Computed values

Na2PbHgCl6 [R3]
functional: r2SCAN+rVV10
mean Bader basin volume (Na): 9.1 Å³
mean Bader basin volume (Pb): 24.4 Å³
mean Bader basin volume (Hg): 20.3 Å³
mean Bader basin volume (Cl): 32.8 Å³

Cs2Cd3Cl8 [C2/m]
functional: r2SCAN+rVV10
mean Bader basin volume (Cs): 38.3 Å³
mean Bader basin volume (Cd): 16.0 Å³
mean Bader basin volume (Cl): 32.3 Å³

Cs3AsBr6 [P21/c]
functional: r2SCAN+rVV10
mean Bader basin volume (Cs): 39.9 Å³
mean Bader basin volume (As): 15.8 Å³
mean Bader basin volume (Br): 41.9 Å³

MgInAl [C2/m]
functional: DFT-r2SCAN
mean Bader basin volume (Mg): 7.4 Å³
mean Bader basin volume (In): 31.1 Å³
mean Bader basin volume (Al): 25.3 Å³

Rb2TiI4Br2 [C2/m]
functional: r2SCAN+rVV10
mean Bader basin volume (Rb): 29.4 Å³
mean Bader basin volume (Ti): 10.0 Å³
mean Bader basin volume (I): 46.6 Å³
mean Bader basin volume (Br): 36.6 Å³

CuCrTiS4 [P2]
functional: DFT-r2SCAN
mean Bader basin volume (Cu): 11.8 Å³
mean Bader basin volume (Cr): 9.5 Å³
mean Bader basin volume (Ti): 8.8 Å³
mean Bader basin volume (S): 22.8 Å³

LaYZnIn [F-43m]
functional: DFT-r2SCAN
mean Bader basin volume (La): 25.2 Å³
mean Bader basin volume (Y): 19.1 Å³
mean Bader basin volume (Zn): 27.6 Å³
mean Bader basin volume (In): 36.1 Å³

C2S7Cl6 [P-1]
functional: r2SCAN+rVV10
mean Bader basin volume (C): 6.4 Å³
mean Bader basin volume (S): 25.8 Å³
mean Bader basin volume (Cl): 28.9 Å³